Calculated properties

- Ru(CH3C(O)CHC(CH2)O)(acac)(ads) → Ru(acac)(ads) + CH3C(O)CHC(CH2)O(ads) on Ru(0001), acac: acetylacetonate: harmonic transition-state theory on r²SCAN+rVV10//rev-vdW-DF2 (remark: the same calculation in rev-vdW-DF2 missed its lab check on barriers; the barrier may be too low, as DFT didn't follow the whole path; DFT didn't follow the whole path; an earlier saddle may be higher) log10 of the forward rate coefficient in s⁻¹ at 200 °C -1.2, log10 of the forward rate coefficient in s⁻¹ at 300 °C 1.3, log10 of the forward rate coefficient in s⁻¹ at 400 °C 3.1, common logarithm of the rate constant of the back reaction in s⁻¹ per site, at 300 °C and unit coverages 3.0